DFT results

Q: What does HISS give for an O vacancy with added NH near the interface of SiO2 on Si0.5Ge0.5(001) strained to Si (located in Si0.5Ge0.5, interface 1 at a distance of 0.3 Å) (remark: one site in one model; a metastable level in HSE06; the passivant doesn't stay bonded at the defect; its rebonding leaves an atom further out short of a bond; the same calculation in HSE06 missed its lab check)?
A: The transition level above valence band of Si0.5Ge0.5 (-1/-2) is 0.94 eV.